Calculated properties

Within DFT-r2SCAN, tetragonal AuMoV2 in P4/nmm, no. 129 is found to have a cell volume per atom of 14.9 Å³ per atom.